First-principles data

Task: estimate the HSE result for rhombohedral SrCrCmZrO6 in #160.
Answer: calculated least direct gap 4.73 eV and calculated band gap with spin-orbit coupling 4.30 eV

Q: What does HSE give for RbAgRuF6 in P312?
A: The calculated least direct gap is 2.39 eV.

Task: estimate the r2SCAN+rVV10 result for WMo3Te4Se4 in P3m1.
Answer: calculated least direct gap 0.51 eV and calculated band gap with spin-orbit coupling 0.43 eV

Task: estimate the HSE result for monoclinic Al2EuBr8 in #13.
Answer: calculated least direct gap 3.66 eV

Task: estimate the HSE result for trigonal LaLi3Sb2 in #164.
Answer: calculated least direct gap 1.14 eV, calculated band gap with spin-orbit coupling 0.26 eV and calculated least direct gap with spin-orbit coupling 0.99 eV

Q: What does HSE give for rhombohedral Y2SiAt2 in #166?
A: The calculated least direct gap is 0.94 eV, the calculated band gap with spin-orbit coupling is 0.07 eV and the calculated least direct gap with spin-orbit coupling is 0.90 eV.

Q: What does HSE give for rhombohedral MoNa2Cl6 in #148?
A: The calculated least direct gap is 1.64 eV.

Q: What does HSE give for SrCaAl4O8 in Imm2?
A: The calculated least direct gap is 6.33 eV and the calculated band gap with spin-orbit coupling is 6.04 eV.

Q: What does r²SCAN give for trigonal K2HfP2O8 in #147?
A: The calculated least direct gap is 5.81 eV and the calculated band gap with spin-orbit coupling is 5.75 eV.

Task: estimate the r2SCAN+rVV10 result for C14H14CdN2O5S2 in C2/c.
Answer: calculated least direct gap 3.36 eV

Task: estimate the r2SCAN+rVV10 result for Na2LiHgBr5 in Cmc21.
Answer: calculated least direct gap 2.28 eV and calculated band gap with spin-orbit coupling 2.02 eV

Task: estimate the HSE result for hexagonal BaP in #189.
Answer: calculated least direct gap 1.31 eV and calculated band gap with spin-orbit coupling 1.25 eV

Task: estimate the HSE result for orthorhombic Cs2ZnBr4 (cesium tetrabromozincate) in #62.
Answer: calculated least direct gap 5.16 eV, calculated band gap with spin-orbit coupling 5.04 eV and calculated least direct gap with spin-orbit coupling 5.04 eV

Q: What does r2SCAN+U give for monoclinic VCa2SrF8 in #10?
A: The calculated least direct gap is 2.58 eV.

Q: What does HSE give for FrAsTeO6 in P312?
A: The calculated least direct gap is 4.99 eV, the calculated band gap with spin-orbit coupling is 4.50 eV and the calculated least direct gap with spin-orbit coupling is 4.84 eV.

Task: estimate the r2SCAN+rVV10 result for orthorhombic C4H7AgN2O3 in #20.
Answer: calculated least direct gap 3.83 eV

Q: What does GW (G₀W₀@r2SCAN) give for orthorhombic CrO3 (chromium(VI) oxide) in #40?
A: The calculated least direct gap is 4.08 eV, the quasiparticle weight at valence top is 0.69 and the quasiparticle weight at conduction bottom is 0.72.
Experimentally, CrO3 (Ama2) has an optical gap of 2.0 eV.

Q: What does r²SCAN give for SrCrOsO6 in P312?
A: The calculated least direct gap is 0.35 eV and the calculated band gap with spin-orbit coupling is 0.09 eV.

Q: What does r²SCAN give for Cs4RuO5 in C2?
A: The calculated least direct gap is 1.34 eV.

Task: estimate the HSE result for trigonal Am6CrSi2S14 in #143.
Answer: calculated least direct gap 0.14 eV

Task: estimate the HSE result for orthorhombic BeFeSi in #43.
Answer: calculated least direct gap 1.64 eV and calculated band gap with spin-orbit coupling 1.52 eV

Task: estimate the HSE result for RbSbTe2 in R-3m.
Answer: calculated least direct gap 1.64 eV, calculated band gap with spin-orbit coupling 0.99 eV and calculated least direct gap with spin-orbit coupling 1.42 eV

Task: estimate the HSE result for Y3RuO7 in Amm2.
Answer: calculated least direct gap 2.50 eV

Q: What does HSE give for monoclinic HgRa2O2Br2 in #12?
A: The calculated least direct gap is 4.89 eV, the calculated band gap with spin-orbit coupling is 4.47 eV and the calculated least direct gap with spin-orbit coupling is 4.76 eV.